Calculated properties

With r2SCAN+rVV10//rev-vdW-DF2, we obtain for the reaction of adsorbed N,N'-dimethylacetamidinate with adsorbed H$_2$O to give adsorbed N,N'-dimethylacetamidine and adsorbed OH on Ru(10$\bar{1}$1) (HMe-amd: N,N'-dimethylacetamidine, Me-amd: N,N'-dimethylacetamidinate) (remark: the same calculation in rev-vdW-DF2 missed its lab check) a ΔE‡ from the separately adsorbed reactants of 0.53 eV.

Calculations on the reaction H$_2$O* + Cl* → HCl* + OH* on the Mo(110) surface with r2SCAN+rVV10//rev-vdW-DF2 (remark: the same calculation in rev-vdW-DF2 missed its lab check; the saddle is mainly another motion than the bond's breaking) yield a ΔE‡ from the separately adsorbed reactants of 1.43 eV.

With optB88-vdW//rev-vdW-DF2, we obtain for the reaction Rh(CH$_2$CHCHCH$_2$)* + O* → Rh(CH$_2$CHCCH$_2$)* + OH* on the Rh(111) surface (remark: the same calculation in rev-vdW-DF2 missed its lab check) a ΔE‡ from the separately adsorbed reactants of 1.45 eV.

With rev-vdW-DF2, we obtain for the reaction H2O* + Cl* → HCl* + OH* on Si-terminated Mo3Si(110) (remark: this method missed its lab check) a ΔE‡ from the separately adsorbed reactants of 0.64 eV.

Calculations on the reaction H2O* + F* → HF* + OH* on Ir(111) with RPBE//rev-vdW-DF2 (remark: the saddle is only one stage's, and another may be higher; DFT didn't follow the whole path; the top lies below the separated reactants or products) yield a ΔE‡ from the separately adsorbed reactants of 0.22 eV.

With r2SCAN+rVV10//rev-vdW-DF2, we obtain for the reaction Ti(N(CH3)2)3(Cp)* + H* → Ti(N(CH3)2)2(Cp)* + HN(CH3)2* on Al-terminated Al3Ti(110) (remark: the same calculation in rev-vdW-DF2 missed its lab check; may include the slab's own magnetism; a lower path, on which other bonds change too, may exist; only an estimate, as no saddle converged) a ΔE‡ from the separately adsorbed reactants of 1.18 eV.

Calculations on the reaction H$_2$O* + I* → HI* + OH* on the W(110) surface with RPBE//rev-vdW-DF2 yield a ΔE‡ from the separately adsorbed reactants of 1.37 eV.

With optB88-vdW//rev-vdW-DF2, we obtain for AlH(CH$_3$)$_2$F* + TiF$_3$* -> Al(CH$_3$)$_2$F* + TiHF$_3$* on γ-TiAl(110) with Al termination (remark: the same calculation in rev-vdW-DF2 missed its lab check; a lower minimum lies just before the saddle; the top lies below the separated reactants or products) a ΔE‡ from the separately adsorbed reactants of -0.15 eV.